Compound, Symmetry, System, Functional, Remark, ω_max(Γ) [cm⁻¹]
ordered Mg0.5Zn0.5O, P-3m1, at 5 GPa, DFT (PBEsol), without LO-TO splitting, 666